Simulation summary

| formula | symmetry | case | functional | remark | result |
|---|---|---|---|---|---|
| K₄Ta₃NbO₁₂ | No. 229 | - | DFT-LDA | doubtful: it includes the strain energy of another functional's geometry | formation enthalpy -3.00 eV atom⁻¹ |
| MnAu₃Mg | No. 11 | - | r2SCAN+rVV10 | doubtful: it includes the strain energy of another functional's geometry | formation enthalpy -0.40 eV atom⁻¹ |
| AuAg₄NiSn₂ | No. 38 | using the AuCu₄NiSn₂ cell parameters | DFT (PBEsol) | - | density of states within about 0.2 eV of the Fermi energy 0.345 states/eV per atom |
| C₇H₄Cl₂O | No. 4 | (001) biaxial strain, ε = -1.5% | HISS | - | calculated band gap 4.18 eV |